TaN (No. 189), ε-phase structure, in tension along [2-1-10], other stresses relaxed; PBEsol; true tensile stress (at 1% tensile strain) 4.46 GPa; true tensile stress (at 2.5% tensile strain) 10.9 GPa; true tensile stress (at 5% tensile strain) 21.1 GPa; true tensile stress (at 7.5% tensile strain) 30.3 GPa; true tensile stress (at 10% tensile strain) 38.7 GPa; true tensile stress (at 12.5% tensile strain) 45.9 GPa
a-SiO2 with 4.1 surface OH sites per nm², band of the bend of OH bonded to Si (the higher in wavenumber of 2 such; one mode per cell) at the reacting site after the step O-H* + SiMe3Cl → O-SiMe3* + HCl, 1.5 nm² cell; rev-vdW-DF2 (remark: such values missed their lab check in r2SCAN+rVV10; one small patch, and a learned potential made the glass; the product may have lower forms); harmonic wavenumber 1150 cm-1
interstitial H near the interface of SiO2 on the polar faces of 4H-SiC (model 3), 2.3 Å into the 4H-SiC from interface 2, the C face, (000-1), of 4H-SiC against SiO2, bonded to 1 C at charge +1, bonded to 3 Si at charge -1, Fermi level at the VBM of 4H-SiC, against H2 molecules; HISS (remark: one site in one model; not checked against measurements); formation energy (charge +1) -0.17 eV; formation energy (charge 0) 2.85 eV
Ni(dmap)2 adsorbed on Al-terminated Ni2Al3(10-11), dmap: 1-dimethylamino-2-propoxide; rev-vdW-DF2; shortest bond from adsorbate Ni to surface Al 2.34 Å; shortest bond from adsorbate O to surface Al 1.82 Å; shortest bond from adsorbate N to surface Al 2.29 Å; longest C-C bond length within the adsorbate 1.54 Å; longest C-O bond length within the adsorbate 1.43 Å; Ni-N bond length within the adsorbate 2.12 Å
LiF(100), reaction Li* + PEt3(g) → Li(PEt3)* at a top Li atom (originally bonded to 5 F), 1.18 nm² cell; RPBE//r2SCAN+rVV10 (remark: not checked against measurements); reaction energy of the ligand's uptake 0.23 eV
amorphous In-Ga-Zn-O (In:Ga:Zn = 2:1:2), O atom (bonded to 3 In and 1 Zn at 1.96 to 2.45 Å), defect-free, quenched sample 7; r2SCAN (remark: such values missed their lab check; a learned potential made the glass; the sign means little, as η is near 1); quadrupole coupling C_Q of ¹⁷O -1.86 MHz; field-gradient asymmetry η 0.90
Rh(CO) on Al/Rh-terminated RhAl(110) with 11.9 preadsorbed Al atoms/nm², 1.01 nm² cell; rev-vdW-DF2; net Bader charge on the adsorbate -1.54 e; work function change on adsorption -0.04 eV; highest harmonic wavenumber of the adsorbate 1986 cm-1
HfO2 (Pca21), Mg on Hf's site next to N on O's site, charge +2, spin 1/2, on the O site with 3 Hf at a mean 2.10 Å, about C1 symmetry, nucleus: O with 4 Hf at 2.10 to 2.34 Å, 3.63 Å from the atom with the most spin; r2SCAN on HSE06 geometries (remark: the electron may be partly the host's own); quadrupole coupling eQVzz/h of ¹⁷O 1.00 MHz; net spin on the atom (in its Voronoi cell) 0.009 electrons
hafnium diffusion in the Rh lattice; r2SCAN (remark: this method missed its lab check); migration barrier of the pair of substitutional Hf and a vacancy on Rh sites 1.88 eV
Co/Al(111) (single adatom, 3% biaxial compression); r2SCAN+rVV10 (remark: this method missed its lab check on metal adatoms; functionals disagree on its spin; one such structure, met by chance); adsorption energy from the free atom, once it has entered or rearranged the surface -4.756 eV
amorphous InZnO_x (In/Zn = 1/1), O atom (neighbours Zn at 2.06 Å (which has 4 O), Zn at 2.17 Å (5 O), In at 2.22 Å (6 O), In at 2.29 Å (6 O), In at 2.29 Å (6 O)), defect-free, quenched sample 6; HSE06 ΔSCF on r2SCAN geometries (remark: not checked against measurements; a learned potential made the glass); core-level O 1s binding-energy shift (relative to its element's mean in the defect-free film) -0.16 eV
gas-phase reaction MoOCl3 + HCOOH → MoO(HCOO)Cl2 + HCl; transition-state theory with Eckart tunneling on CCSD(T)//ωB97X-D3(BJ) (remark: the same calculation in ωB97M-V missed its lab check on rates; overstated, as the saddle lies below the reactants; its basis overbinds saddles with such heavy atoms, so the barrier is probably too low); log10 of the rate constant in cm³ molecule⁻¹ s⁻¹ (100 °C, high-pressure limit) -14.4; log10 of the rate constant in cm³ molecule⁻¹ s⁻¹ (200 °C, high-pressure limit) -14.5; log10 of the rate constant in cm³ molecule⁻¹ s⁻¹ (300 °C, high-pressure limit) -14.6; log10 of the rate constant in cm³ molecule⁻¹ s⁻¹ (400 °C, high-pressure limit) -14.6